HCOOH* → COOH* + H* on Rh(111) with 1.3 hfac ligands per nm² preadsorbed (1.57 nm² cell, hfac: hexafluoroacetylacetonate) was studied in rev-vdW-DF2 (remark: this method missed its lab check on clean surfaces' barriers), where its intrinsic activation energy of the surface step, from the adsorbed reactant equals 0.46 eV and its reverse barrier referenced to the products adsorbed separately equals 1.08 eV.
The La–Sc complex (La_Zr–Sc_Hf) in ordered Hf0.5Zr0.5O2 in Pc (ordered alloy, lowest-energy configuration for each charge state) was studied in HSE (remark: the pair may not be bound; not checked against measurements), where its formation energy relative to the unstrained crystal at -1.5% hydrostatic volume strain, charge -2, Fermi energy at the valence band edge equals 304 meV, its formation energy relative to the unstrained crystal at +1.5% hydrostatic volume strain, charge -2, Fermi energy at the valence band edge equals -288 meV, its ΔE_form (-2% biaxial strain, (001) plane, q = -2, E_F at VBM) equals 481 meV, its ΔE_form (+2% biaxial strain, (001) plane, q = -2, E_F at VBM) equals -455 meV, its formation energy relative to the unstrained crystal at -1% strain under [100] uniaxial stress, charge -2, Fermi energy at the valence band edge equals 25 meV and its formation energy relative to the unstrained crystal at +1% strain under [100] uniaxial stress, charge -2, Fermi energy at the valence band edge equals -26 meV.
Pt migration by the vacancy mechanism in RhAl in Pm-3m (on Rh's site, paired with a vacancy of Rh) was studied in PBEsol on r2SCAN geometries (remark: the same calculation in r2SCAN missed its lab check; an upper bound), where its diffusion activation energy at constant vacancy concentration equals 3.36 eV.
Within r²SCAN, the Y–H complex (Y_La–H_i) in A-lanthanum oxide (charge state -1) (remark: such values missed their lab check) is found to have an O 1s initial-state CLS (binding-energy scale, perfect-crystal reference) of one atom at a distance of 4.9 Å from the defect centre of -0.08 eV and an O 1s initial-state CLS (binding-energy scale, perfect-crystal reference) of one atom at a distance of 5.0 Å from the defect centre of -0.06 eV.
Within HSE, an N vacancy near the interface of SiO2 on Si3N4 (model 2) (3-coordinated site (all Si) in amorphous Si3N4, 4.9 Å away from interface 2) (remark: one site in one model) is found to have a net magnetic moment (spin only) in charge state 0 of 1 Bohr magnetons, a shortest Si···Si separation across the vacancy, charge state 0 of 2.37 Å and a max. Hirshfeld spin per atom (Si, q = 0) of 0.29 Bohr magnetons.
Within LAK on r2SCAN geometries, GaAlAs2:Mg (P-4m2, [Mg] = 3.4×10²⁰ cm⁻³, 3.12% of Al sites) (chemically ordered alloy, periodic neutral impurities, r2SCAN lattice of the undoped host, spin-orbit coupling neglected) (remark: not checked against measurements) is found to have a depth of E_F below the valence-band edge for rigid undoped-host bands with the same hole count of 0.120 eV and a N(E_F) of the undoped host with rigid bands at the same hole concentration of 4.6e+21 per eV per cm³.
Within LC-ωPBE-D3(BJ)/SMD//B3LYP-D4, Si–N bond cleavage in Si(CH3)2(NH2)-NHSiH3 (a cluster model of SiCN) by H2F3⁻ in aqueous solution (associative pathway, 3 additional explicit waters, etchant concentration 1 mol/L) (remark: this method missed its lab check) is found to have a free energy of the pre-reaction complex with respect to the isolated reactants at 25 °C of -9.4 kJ/mol, a ΔG at 25 °C from the separated reactants to the first transition state (Si–F bond formation with hydrogen transfer) of 14.4 kJ/mol, a relative free energy ΔG of the adduct IM1 at 25 °C (separated reactants taken as zero) of -15.1 kJ/mol, a ΔG(separated reactants → TS2) at 25 °C (H transfer) of 15.0 kJ/mol, a Gibbs free energy of the second intermediate (adduct) relative to the separated reactants at 25 °C of -10.6 kJ/mol and a ΔG(TS3, Si–F formation) vs. separated reactants at 25 °C of 26.2 kJ/mol.
An In atom (bonded to 5 O; 3.00 Å from the defect) at interstitial H (charge +1; as a hydroxyl; nearest metals Zn at 2.4 Å, Zn at 2.4 Å, In at 2.6 Å, Ga at 2.7 Å and In at 2.9 Å) in amorphous multicomponent oxide with In, Ga and Zn cations in a mole ratio of 5:1:6 was studied in LAK on r2SCAN geometries (remark: such values missed their lab check, which had only other elements; a learned potential made the glass), where its ¹¹⁵In NMR quadrupolar coupling parameter C_Q equals 197 MHz.
Within HSE06 ΔSCF, an O atom (bonded to 3 Al at 1.74 to 1.84 Å; 2.9 Å from the defect's centre; 1.6 Å into the amorphous Al2O3 from the interface) at an O vacancy with added 2 F (charge 0; 0.7 Å into the amorphous In3GaZn2O8 from the interface) in a stack of amorphous Al2O3 on amorphous In3GaZn2O8 (remark: atoms' shifts narrowly missed their lab check; one small model of the interface) is found to have an oxygen 1s binding energy minus its average over the interior of the amorphous Al2O3 lacking the defect of 0.10 eV.
the reaction of GeH2(OCH3)2 with CH3OH to form GeH(OCH3)3 and H2 in the gas phase was studied in PBE0-D3(BJ)//ωB97X-D3(BJ), where its enthalpy change of the reaction at 298 K equals -30.5 kJ/mol.
Within HSE06 (partly with r2SCAN force constants) + T-matrix and Boltzmann transport, S incorporated on the O sublattice (S_O) in monoclinic gallium oxide (off-site S on a threefold O site with two octahedral Ga neighbors, q = +2, 1×10²⁰ cm⁻³ defects, no phonon scattering by free carriers, RTA at T = 300 K) (remark: the same calculation in r2SCAN missed its lab check on dopants that give free carriers; the defect's scattering is probably a little low) is found to have a 50% accumulation frequency of the lattice thermal conductivity of 2.0 THz and a phonon mean free path at 50% cumulative thermal conductivity of 81 nm.
Within r2SCAN+rVV10, CHF3 on the bare AlN(10-10) surface (adsorbed without dissociation, 1.08/nm²) (remark: not checked against measurements) is found to have an E_slab+ads − E_slab − E_ads,free of -0.81 eV.
Within PBE0-D3(BJ)/SMD//B3LYP-D4, Si-C scission in Si(OH)F2-CH2SiH3 by 2HF in water (SiC or SiCO cluster model) (with 3 extra water molecules treated explicitly, 1 mol L⁻¹ preassembled etchant, via an associative pathway) (remark: this method missed its lab check; B3LYP-D4 and ωB97M-V disagree, so the saddle may be misplaced) is found to have a Δ‡G at 25 °C (greatest increase from the reactants or any preceding local minimum) of 143.2 kJ/mol and a common logarithm of the transition-state theory (TST) rate per bond per second with 1 molar pre-associated etchant at 25 °C of -12.3.
fluorinated TiO2(anatase)(101), 5.2 terminal / 5.2 bridging F per nm², with 5.2 O per nm² replaced by 2 F each (1.16 nm² surface cell) was studied in r2SCAN+rVV10 (remark: a rebuilt layer, which a real surface needn't reach; from a provisional projection), where its ⟨ICOHP⟩ of intact Ti–O back bonds, before modification, surface Ti sites taking up 1 added F equals -4.30 eV and its ICOHP_avg,after of retained Ti–O back bonds for surface Ti coordinated by 1 added F equals -4.39 eV.
Within HSE06 on r2SCAN geometries, an O atom (bonded to 3 In; to 2 In and 2 Zn without the defect; 3.66 Å from the defect) at interstitial H (charge -1; as a hydroxyl; nearest metals Zn at 2.4 Å, Zn at 2.5 Å, In at 2.7 Å, In at 2.8 Å and In at 3.0 Å) in a-In-Zn-O (cation ratio In:Zn = 2:1) (remark: such values missed their lab check; a learned potential made the glass; metals trap two of the electrons, and in HSE06 such forms are almost never as stable as charge +1; includes a lasting rearrangement of the glass) is found to have a ¹⁷O quadrupolar coupling constant C_Q of 4.17 MHz.
Within PBEsol ΔSCF on r2SCAN geometries, an O atom (bonded to 1 Al at 1.79 Å and 1 Ta at 1.87 Å with an angle of 144°; bonded to the added Al; 2.0 Å into the amorphous Ta2O5 from the electrode's outer plane) at Al on Ti's site (0.3 Å outside the electrode's outer plane) in a stack of TiN(001)/a-Ta2O5/TiN(001) (+5.2 O/nm²) (remark: atoms' shifts narrowly missed their lab check; one small model of the interface) is found to have an O 1s CLS vs. the same atom with the defect absent of 0.12 eV, an O 1s core-level shift in the initial-state approximation, with respect to the same atom in the absence of the defect of -0.47 eV and a final-state component of the O 1s CLS vs. the same atom in the defect-free cell of 0.59 eV.
a freestanding (101)-oriented HfO2 thin film 8 cation layers thick, cut from the ferroelectric orthorhombic Pca2_1 phase (polar axis ∥ c, biaxial strain ε = -1.5%, uncapped) was studied in r2SCAN+rVV10 (remark: not checked against measurements; it may have no barrier to the lower form; only metastable), where its interplanar spacing of cation planes 1 and 2, indexed from the surface the polarization points toward equals 1.842 Å, its interplanar spacing of cation planes 2 and 3, indexed from the surface the polarization points toward equals 1.758 Å, its interplanar spacing of cation planes 3 and 4, indexed from the surface the polarization points toward equals 1.784 Å, its interplanar spacing of cation planes 4 and 5, indexed from the surface the polarization points toward equals 1.895 Å, its interplanar spacing of cation planes 5 and 6, indexed from the surface the polarization points toward equals 1.898 Å and its interplanar spacing of cation planes 6 and 7, indexed from the surface the polarization points toward equals 1.949 Å.
Within HSE, V_As near the In0.5Al0.5As/In0.5Ga0.5As(001) interface, with the In0.5Al0.5As pseudomorphic (6.6 Å into In0.5Ga0.5As from interface 1, local environment 2 Ga + 2 In) (remark: one site in one model; one charge is only metastable; this method missed its lab check; includes rebonding) is found to have a mass-weighted structural difference between the equilibrium geometries in charge states +3 and +1 of 18.0 amu^½ Å.
Within harmonic transition-state theory on RPBE//rev-vdW-DF2, the reaction Mo(cyclo[CCHCHCHCH])CpCl2* → MoCpCl2* + cyclo[CCHCHCHCH]* on Mo(110) (remark: an adsorbate's ring lies on the surface, and has nearly left its metal) is found to have a log10 of the rate constant of the forward reaction in s⁻¹ at 200 °C of 2.7, a log10 of the rate constant of the forward reaction in s⁻¹ at 300 °C of 4.5 and a log10 of the rate constant of the forward reaction in s⁻¹ at 400 °C of 5.7.
Within RPBE on rescaled r2SCAN geometries, one O atom captured by the C monovacancy in Ti2CN in I4_1/amd (O–Ti coordination 6, one N shifted from its own site onto the C sublattice, vacancy formation included, O supplied by H2O giving off H2, removed C referenced to the element) (remark: not checked against measurements) is found to have a dissolution energy neglecting zero-point vibrations of -0.79 eV and an impurity solution energy after r2SCAN zero-point correction of -1.01 eV.
Within ωB97M-V/SMD//B3LYP-D4, the third transition state in the aqueous cleavage of the Hf-O bond of Hf(OSiH3)2(OH)-OSiH3 (a cluster model of a silicate of Hf) by H2O2 (keeping its O-O bond) (3 further explicit waters, etchant at 1 mol/L, a path on which the metal first binds the new group; at this point: Hf-O breaks) is found to have a Wiberg index of the scissile Hf–O bond to the leaving group of 0.09, an IAO charge on the central Hf atom of 1.69 e and an intrinsic atomic orbital (IAO) charge of the departing oxygen of -0.87 e.
Within r2SCAN with a full core hole, an O atom (neighbours Zn at 1.96 Å (which has 4 O), In at 2.17 Å (5 O), In at 2.18 Å (6 O), In at 2.27 Å (5 O)) in amorphous InGaZnO4 of low density (4.75 g/cm³) (defect-free, quenched sample 8, 1 eV broadening, energy scale calibrated to ZnO's measured peak) (remark: not checked against measurements; a learned potential made the glass) is found to have a maximum cross-section σ_max of the 1st of 3 O K-edge absorption peaks of 1.04 Mb, an O K-edge XAS peak cross-section (peak 2 of 3) of 0.77 Mb and an O K-edge absorption cross section at the 3rd of 3 peaks of 0.82 Mb.
The etch step Br2(g) → Br (on 1 S) + Br (on 2 Zn) (Br2 breaking its Br-Br bond) on zinc blende ZnS(110), unpassivated (1.22 nm² surface cell) was studied in r2SCAN+rVV10 (remark: not checked against measurements), where its E_ads of the reactant prior to reaction (more negative = stronger binding) equals -0.87 eV and its reaction energy from the separated reactants to the product equals -0.47 eV.
Within RPBE//r2SCAN+rVV10, the (0001) face of β-Si3N4 (6.0 OH + 6.0 NH per nm²) after adsorption of 1.3 HCl per nm² (1.50 nm² surface cell) (remark: a rebuilt layer, which a real surface needn't reach; the starting surface has a lower form) is found to have a surface-modification-induced change in vacuum level relative to the electrostatic potential at the slab center of 0.05 eV.
CdS:In (wurtzite, P63mc) with In_Cd on 6.25% of the Cd sublattice, 1.2×10²¹ cm⁻³ (neutral dopants in a periodic supercell, lattice constants fixed at the undoped r2SCAN+rVV10 values, without SOC) was studied in LAK on r2SCAN geometries (remark: the same calculation in HSE06 missed its lab check; the Fermi level is uncertain), where its E_F − E_V equals 3.021 eV and its blue shift of the absorption edge equals 1.255 eV.
An O atom (bonded to 2 Ga and 1 Zn; 2.98 Å from the defect) at an O vacancy holding one H (charge +1; as H on metal; the missing O was bonded to 2 Ga and 1 Zn; nearest metals Ga at 1.6 Å, Zn at 2.4 Å, Ga at 2.4 Å, Ga at 3.1 Å and Ga at 3.1 Å) in a-Ga-Zn-O (cation ratio Ga:Zn = 2:1) was studied in r²SCAN (remark: such values missed their lab check; a learned potential made the glass), where its ¹⁷O quadrupolar coupling constant C_Q equals 4.96 MHz and its EFG asymmetry parameter η equals 0.59.
Within r2SCAN+rVV10, O diffusion along the coincidence interface of Mo(110) with two sheets of graphene (matched at 16:22 surface cells, rotated by 6.2°, graphene strained by -0.1% and -2.6%) (remark: the same calculation in r2SCAN missed its lab check; an idealized interface) is found to have an oxygen interstitial migration energy in the [-111] direction of 1.79 eV and an oxygen interstitial migration energy in the [1-12] direction of 1.79 eV.
The Be–S complex (Be_Si–S_C) in 4H-silicon carbide in P6_3mc (4H polytype, charge +1, spin 1/2, on the hexagonal site of Si and the quasi-cubic site of C, about C1 symmetry, nucleus: Si with 4 C at 1.87 to 1.89 Å, 1.87 Å from the atom with the most spin, the higher in isotropic coupling's size of 2 such) was studied in HSE (remark: the isotropic part lacks core polarization), where its ²⁹Si a_iso equals 25.8 MHz and its anisotropic ²⁹Si hyperfine constant b (A∥ = a + 2b) equals -0.79 MHz.
Within r²SCAN, an O atom (bonded to 1 Ga and 2 Zn at 1.86 to 1.93 Å) in a-Ga-Zn-O (cation ratio Ga:Zn = 1:1) (pristine, quenched model 4) (remark: such values missed their lab check; a learned potential made the glass) is found to have a ¹⁷O quadrupolar coupling constant C_Q of 4.80 MHz and an EFG asymmetry parameter η of 0.73.
The band of the Mo-Cl stretch of Cl bonded to Mo (mixed with the Al-Cl stretch of Cl bonded to Al and Mo; one mode per cell) at the reacting site after the step MoO2Cl2 → MoO2Cl* + Cl* on bare Al(111) (1.1 nm² cell) was studied in GGA-PBEsol (remark: not checked against measurements; the product may have lower forms), where its infrared intensity per cell for polarization perpendicular to the surface equals 20 km/mol.
Within RPBE on rescaled r2SCAN geometries, an isolated 1.12 nm thick (110) slab of tungsten in Im-3m (slab of 5 atomic layers, ordered O adlayer (7 atoms/nm²) on the top surface, 300 K, transport along [001]) (remark: not checked against measurements) is found to have a ballistic-limit G/W of 11.6 G₀/nm, a conductance per unit cross-section in the ballistic limit of 0.794 ×10¹⁵ S/m², a ballistic conductance per unit area normalised by its bulk value of 0.882, a fraction of bulk conductivity at the same constant scattering time of 0.604 and a fraction of the adsorbate-free film's ballistic conductance along the same lattice direction of 0.662.
Within r²SCAN, one additional Ca atom in an amorphous borosilicate network with four B atoms per 15 Si atoms (charge state +2, ground-state site in each structural model, averaged over models) (remark: this method missed its lab check; the glass is a bond-switching model) is found to have a separation of the calcium atom from its closest neighbor of 2.40 Å.